Simulation summary

monoclinic GaAlBAs3 (Pm, no. 6), In_Ga center (site 1 of 2), on 1 of 4 sublattice sites / SCAN0 / theoretical widest gap near the Fermi level 1.958 eV / theoretical gap between filled and empty levels 1.958 eV
trigonal Li2CrO2F (P-3m1, no. 164) / HSE12 (remark: not the ground state) / theoretical widest gap near the Fermi level 5.287 eV / theoretical gap between filled and empty levels 5.287 eV / largest spin moment on one atom 2.616 μB
monoclinic CaMoSiO5 (C2/c, no. 15), Al_Si center, on 1 of 4 sublattice sites / r2SCAN / theoretical widest gap near the Fermi level 1.970 eV / theoretical gap between filled and empty levels 0.000 eV
monoclinic ordered In0.5Ga0.5S0.5Se0.5 (C2/m, no. 12), neutral V_Ga center, periodic cell with 24 atoms / HSE06+D3(BJ) / theoretical widest gap near the Fermi level 1.164 eV / theoretical gap between filled and empty levels 0.654 eV / net spin moment of the cell 1 μB / largest spin moment on one atom 0.430 μB
tetragonal ordered Mg0.375Cd0.375Zn0.25S (P-4, no. 81), neutral V_Zn center (site 1 of 2), periodic cell with 32 atoms / mBEEF (remark: doubtful: the cell, or its vacuum, may be too small for this result) / theoretical widest gap near the Fermi level 2.454 eV / theoretical gap between filled and empty levels 0.022 eV
cubic CsBaIrH6 (F-43m, no. 216) / optB88-vdW / theoretical widest gap near the Fermi level 2.941 eV / theoretical gap between filled and empty levels 2.941 eV
rhombohedral KLi6TaO6 (R-3m, no. 166), neutral V_Ta center, periodic cell with 56 atoms / HSE06 / theoretical widest gap near the Fermi level 3.560 eV / theoretical gap between filled and empty levels 1.193 eV / net spin moment of the cell 5 μB / largest spin moment on one atom 0.706 μB
triclinic RbSbF3Br (P-1, no. 2), P_Sb center, on 1 of 6 sublattice sites / HSE06 / theoretical widest gap near the Fermi level 4.710 eV / theoretical gap between filled and empty levels 4.710 eV
orthorhombic ordered Sr0.5Ca0.5Ga2O4 (Imm2, no. 44), neutral Sr_i center, periodic cell with 28 atoms / r2SCAN+rVV10 / theoretical widest gap near the Fermi level 3.012 eV / theoretical gap between filled and empty levels 3.012 eV
orthorhombic NbCl2I2 (Immm, no. 71) / r2SCAN+D3(BJ) / theoretical widest gap near the Fermi level 1.183 eV / theoretical gap between filled and empty levels 1.183 eV
monoclinic VP2O7 (C2/c, no. 15), Nb_V center, on 1 of 4 sublattice sites / r2SCANh (remark: doubtful) / theoretical widest gap near the Fermi level 2.506 eV
chalcopyrite-type zinc silicon phosphide, Rh_Si center, on 1 of 8 sublattice sites / r2SCAN / theoretical widest gap near the Fermi level 0.351 eV / theoretical gap between filled and empty levels 0.000 eV; vs observed: undoped ZnSiP2 (chalcopyrite, I-42d): band gap 2.07 eV (pseudodirect)